DFT results

[r2SCAN+rVV10] NaCu2AuCl8 in P2/m: net moment = 0.0 μB per atom